{"compound": "ZrTaV2Se6", "space_group": "P2_1/m", "method": "r2SCAN+rVV10", "formation energy [eV/atom]": -1.1}
{"compound": "In4Si", "space_group": "P-3", "method": "r2SCAN meta-GGA", "volume [Å³/atom]": 25}
{"compound": "CuCoF3", "space_group": "P2_1/c", "method": "r2SCAN+U", "volume [Å³/atom]": 12}
{"compound": "Li2V3O5", "space_group": "P-1", "method": "r2SCAN+U", "density [g/cm³]": 4.54, "energy above competing phases [meV/atom]": -12}
{"compound": "Ni2P", "space_group": "P-62m", "method": "r2SCAN+rVV10", "density [g/cm³]": 7.61, "cohesive energy [eV/atom]": 4.96, "states at Fermi level [per eV per atom]": 0.632, "measured": "density = 7.33 g/cm³ (hexagonal, theoretical density)"}
{"compound": "Ba4Be3Si20", "space_group": "Pm-3n", "method": "r2SCAN meta-GGA", "density [g/cm³]": 3.49, "energy above competing phases [meV/atom]": -12, "cohesive energy [eV/atom]": 4.40, "states at Fermi level [per eV per atom]": 0.11}
{"compound": "germanium dioxide (GeO2)", "space_group": "Fd-3m", "system": "(110) surface plane", "method": "r2SCAN meta-GGA", "surface energy [J/m2]": 1.0}
{"compound": "Ge3Si", "space_group": "R-3m", "method": "r2SCAN meta-GGA", "density [g/cm³]": 4.63, "energy above competing phases [meV/atom]": 7, "cohesive energy [eV/atom]": 4.07}
{"compound": "Nb5N2", "space_group": "P-1", "method": "r2SCAN meta-GGA", "volume [Å³/atom]": 14}
{"compound": "Mn2Ni3Si3", "space_group": "P21/m", "method": "r2SCAN meta-GGA", "largest atomic moment [μB]": 3.18, "magnetisation [T]": 0.74, "size of the spin polarisation at Fermi level [%]": 11, "lead of parallel spins over the best other order [meV per magnetic atom]": 27}
{"compound": "K14AgBiO4(PO4)4", "space_group": "P1", "system": "(1-11) surface plane", "method": "r2SCAN meta-GGA", "remark": "perhaps lowered by a distortion", "surface energy [J/m2]": 0.3}
{"compound": "Co3Ni3P2S", "space_group": "P-62m", "method": "r2SCAN meta-GGA", "formation energy [eV/atom]": -0.3}